| Crystal | Space group | Functional | Mixing energy relative to GaP and AlP in the F-43m structure [meV atom⁻¹] |
|---|---|---|---|
| AlGaP2 | P-4m2, no. 115 | GFN1-xTB (tight binding) | -46.26 |